Simulation summary

PET-OMat-S (machine-learned potential) predicts that As_Cd⁰ (site 1 of 2) in tetragonal Cd2SiGeAs4 (I-4) (32-atom cell, from the pure elements) has a defect formation energy of 1.47 eV.